{"formula": "C28H20N2O4", "sg": "P-1", "xc": "r2SCAN+rVV10", "me* (DOS) [m_0]": 8.2, "effective density of states at the conduction band edge at 300 K [per cm³]": 5.9e+20, "energy separation to the next conduction band [eV]": 0.44, "mh* [m_0]": 6.5, "m*_DOS,h [m_0]": 8.1, "VB effective density of states at 300 K [per cm³]": 5.8e+20}
{"formula": "monoclinic Fe2Pd5Au5", "sg": "C2/m", "xc": "r²SCAN", "net magnetization [μB/atom]": 0.00}
{"formula": "ScMgAl4", "sg": "F-43m", "xc": "r²SCAN", "N_3d(EF) of Sc in states/(eV·Sc atom)": 1.31, "N_3p(EF) of Al in states/(eV·Al atom)": 0.30}
{"formula": "orthorhombic La3Zn2In3", "sg": "Immm", "xc": "r²SCAN", "imaginary part of the interband dielectric function at 0.5 eV": 49, "imaginary part of the interband dielectric function at 0.75 eV": 42, "imaginary part of the interband dielectric function at 1 eV": 40, "imaginary part of the interband dielectric function at 1.25 eV": 30, "imaginary part of the interband dielectric function at 1.5 eV": 27, "imaginary part of the interband dielectric function at 2 eV": 27}
{"formula": "monoclinic SrInF5", "sg": "C2/c", "xc": "r²SCAN", "In quadrupolar coupling constant CQ (absolute value) [MHz]": 94.0, "position of the highest-frequency peak in the indium NQR spectrum [MHz]": 15.0}
{"formula": "monoclinic KNdP4O12", "sg": "C2/c", "xc": "r²SCAN", "incompressibility [GPa]": 31}
{"formula": "orthorhombic Pu3O8", "sg": "Cmcm", "xc": "r²SCAN", "net magnetization [μB/atom]": 0.73}
{"formula": "Mn2NiZnN", "sg": "P4/mmm", "xc": "r²SCAN", "density of states at the Fermi energy [per eV per atom]": 0.45}